Compound; Symmetry; Functional; Shear modulus [GPa]; Young's modulus of elasticity [GPa]
intermetallic Mn2Sn; P63/mmc, #194; DFT-r2SCAN; 30; 78
hafnium selenide (HfSe); P-6m2, #187; DFT-r2SCAN; 82.6; 206
cobalt hafnium oxide (Co2HfO6); P-31m, #162; DFT-r2SCAN; 116; 301
molybdenum oxide (MoO2); I41/amd, #141; r2SCAN+U; 48; 133